DFT results

Within a learned potential, on a structure that the potential relaxed and DFT didn't, AsBe2N3 [Cmc2_1, No. 36] is found to have a volume by a learned potential, on a structure that it relaxed and DFT didn't of 8.51 Å³ per atom, a formation energy by a learned potential, on a structure that it relaxed and DFT didn't of -0.688 eV per atom and an energy above rivals by a learned potential, on a structure that it relaxed and DFT didn't of 6 meV per atom.